| Formula | Method | Remark | Result |
|---|---|---|---|
| hexagonal Ru(10-10) on rock-salt MgO(100) | r²SCAN+rVV10 with HSE06 band edges | this method failed a lab check: a barrier's change between two metals on one substrate | n-SBH 3.35 eV; p-SBH 3.34 eV |
| β-Mo2N(100) on orthorhombic SrHfO3(010), lattice match 3 | r²SCAN+rVV10 with HSE06 band edges | this method failed a lab check: a barrier's change between two metals on one substrate | n-SBH 1.93 eV; p-SBH 3.81 eV |
| fcc Ag(111) on rhombohedral AlF3(01-12) | r²SCAN+rVV10 with HSE06 band edges | this method failed a lab check: a barrier's change between two metals on one substrate | n-SBH 1.87 eV; p-SBH 8.87 eV |
| rhombohedral Zr3O(0001) on rhombohedral Al2O3(0001) | r²SCAN+rVV10 with HSE06 band edges | this method failed a lab check: a barrier's change between two metals on one substrate | n-SBH 3.87 eV; p-SBH 4.33 eV |
| tetragonal Y2BiO2(001) on cubic ZnS(100) | r²SCAN+rVV10 with HSE06 band edges | this method failed a lab check: a barrier's change between two metals on one substrate | n-SBH 1.22 eV; p-SBH 2.19 eV |
| hcp Os(10-11) on hexagonal AlN(11-20) | r²SCAN+rVV10 with HSE06 band edges | this method failed a lab check: a barrier's change between two metals on one substrate | n-SBH 3.08 eV; p-SBH 2.57 eV |
| MAX-phase Zr2InN(0001) on cubic CdF2(111) | r²SCAN+rVV10 with HSE06 band edges | this method failed a lab check: a barrier's change between two metals on one substrate | n-SBH 0.304 eV; p-SBH 4.92 eV |
| I41md NbAs(103) on F-43m GaP(110), fit 2 | r²SCAN+rVV10 with HSE06 band edges | this method failed a lab check: a barrier's change between two metals on one substrate | n-SBH 1.12 eV; p-SBH 1.09 eV |
| cubic TaIr3(100) on chalcopyrite CuAlTe2(001) | r²SCAN+rVV10 with HSE06 band edges | this method failed a lab check: a barrier's change between two metals on one substrate | n-SBH 1.75 eV; p-SBH 0.360 eV |
| B2 HoRh(110) on rock-salt KI(100) | r²SCAN+rVV10 with HSE06 band edges | this method failed a lab check: a barrier's change between two metals on one substrate; 4f levels left out | n-SBH 1.30 eV; p-SBH 3.41 eV |
| P63/mmc Ru(0001) on Cmme Pb2OClF(001) | r²SCAN+rVV10 with HSE06 band edges | this method failed a lab check: a barrier's change between two metals on one substrate | n-SBH 0.921 eV; p-SBH 2.42 eV |
| MAX-phase Ti2AlN(0001) on ferroelectric orthorhombic HfO2(100) | r²SCAN+rVV10 with HSE06 band edges | this method failed a lab check: a barrier's change between two metals on one substrate | n-SBH 1.19 eV; p-SBH 4.85 eV |
| fcc Ag(100) on hexagonal BeO(11-20), lattice match 2 | r²SCAN+rVV10 with HSE06 band edges | this method failed a lab check: a barrier's change between two metals on one substrate | n-SBH 4.63 eV; p-SBH 4.97 eV |
| CrB-type TaB(001) on tetragonal NaMgAs(001) | r²SCAN+rVV10 with HSE06 band edges | this method failed a lab check: a barrier's change between two metals on one substrate | n-SBH -0.178 eV; p-SBH 1.93 eV |
| CdS(0001) covered by ZrSi2 | r²SCAN with HSE06 band edges | this method failed a lab check: a barrier's change between two contacts on one III–V crystal; this method failed a lab check: a barrier's change between two nitrides or other such compounds on Si or Ge | n-SBH -0.159 eV; p-SBH 2.32 eV |
| cubic NbC(100) on zinc-blende AlSb(110), lattice match 2 | r²SCAN+rVV10 with HSE06 band edges | this method failed a lab check: a barrier's change between two metals on one substrate | n-SBH 1.13 eV; p-SBH 0.420 eV |
| Zn(0001) on TiO2(101) (rutile structure) | r²SCAN+rVV10 with HSE06 band edges | - | n-SBH 0.307 eV |
| P63/mmc Mg(10-10) on Pmc21 AlGaN2(010) [wurtzite (10-10)], fit 3 | r²SCAN+rVV10 with HSE06 band edges | this method failed a lab check: a barrier's change between two metals on one substrate | n-SBH 2.17 eV; p-SBH 2.22 eV |
| interface between La(001) and YF3(001) (β-YF3 type) | r²SCAN+rVV10 with HSE06 band edges | - | n-SBH 2.45 eV |
| I4/mmm NbPd3(001) on Fm-3m NaCl(100) | r²SCAN+rVV10 with HSE06 band edges | this method failed a lab check: a barrier's change between two metals on one substrate | n-SBH 1.41 eV; p-SBH 5.27 eV |
| Cr(110)/monolayer MoSe2 contact | r²SCAN+rVV10 with HSE06 band edges | this method failed a lab check: a barrier's change between two contacts, against spectra | n-SBH 0.809 eV; p-SBH 0.996 eV |
| Im-3m Fe(100) on Pm-3m ScF3(100), fit 2 | r²SCAN+rVV10 with HSE06 band edges | this method failed a lab check: a barrier's change between two metals on one substrate | n-SBH 1.70 eV; p-SBH 7.10 eV |
| rutile RuO2(100) on rhombohedral LaAlO3(10-14) | r²SCAN+rVV10 with HSE06 band edges | this method failed a lab check: a barrier's change between two metals on one substrate | n-SBH 2.77 eV; p-SBH 2.48 eV |
| fcc Au(111) on cubic Li3Sb(110), lattice match 3 | r²SCAN+rVV10 with HSE06 band edges | this method failed a lab check: a barrier's change between two metals on one substrate | n-SBH 0.585 eV; p-SBH 0.443 eV |